Computed values

formula & space group & case & method & remark & result \\
\hline
ZnSn2O3 & Pmmn & freestanding sheet, 2-layer-thick film & rVV10 & - & theoretical smallest direct gap 1.515 eV \\
FrBe2BO3F2 & R32 & neutral O vacancy, 36-atom cell, from the pure elements & PBEsol & doubtful: the cell isn't fully relaxed & defect formation energy 7.03 eV \\
ordered NiZr0.875Ti0.125 & I4/mmm & - & EAM (force field) & - & shear modulus (Hill average) 51.07 GPa; Young's modulus (Hill average) 135.7 GPa; highest zone-centre vibration of the computed cell 272.8 cm⁻¹; Poisson's ratio (Hill average) 0.328; longitudinal speed of sound in a polycrystal 5.063 km/s; transverse speed of sound in a polycrystal 2.561 km/s \\
Cu4PtLa & F-43m & neutral vacancy on the La sublattice (VLa), cell size N_atoms = 24 & r2SCAN & - & mean outward shift of the defect site's first shell of neighbours -0.096 Å; largest shift of a host atom 0.131 Å \\
SiO2 & Ibam & Ir substituting for Si (site 1 of 2), 16.7% Ir & HSE06 & - & lattice constant a 5.245 Å; lattice constant b 10.62 Å; lattice constant c 9.205 Å; mean distance from the doped site to its 4 nearest neighbours 1.896 Å; change in volume per atom 4.572 % \\
Ta2Cr2O11 & R-3m & - & TM & doubtful: it includes the strain energy of another functional's geometry & energy of formation -2.13 eV/atom \\
WTi4(001) & P2_1/m & slab thickness = 6.9 Å & PBEsol & - & density of states within about 0.2 eV of the Fermi level 1.685 states/eV per atom \\
ferroelectric LiNbO3 & R3c & Te substituting for Nb, 12.5% Te & AM05 & doubtful & net spin moment of the cell 0.406 μB; largest spin moment on one atom 0.075 μB \\